crystal & space group & theory & calculated bandgap [eV] & experimental value \\
\hline
Ag5CeRa2S6 & No. 12 & r²SCAN & 0.92 & - \\
GdO6Pb2Ta & No. 12 & HSE06 & 2.96 & - \\
C8H16N4S2 & No. 2 & HSE06 & 2.57 & - \\
BrFeO2Sb & No. 4 & HSE06 & 3.15 & - \\
gallium(II) sulfide & No. 58 & HSE06 & 2.65 & GaS (β): band gap 2.5 eV (indirect) \\
FeMgPt6 & No. 123 & HSE06 & 0.00 & - \\
LaOSe2Te & No. 129 & HSE06 & 0.00 & - \\
CdGaPS & No. 160 & GW (G0W0@r2SCAN) & 2.29 & - \\
LiO3W & No. 12 & HSE06 & 2.24 & - \\
B3CsF2H2O5 & No. 14 & r²SCAN & 6.84 & - \\
Ag15Nb2S20V3 & No. 111 & HSE06 & 1.78 & - \\
C14H32MgN10O16 & No. 2 & HSE06 & 3.32 & - \\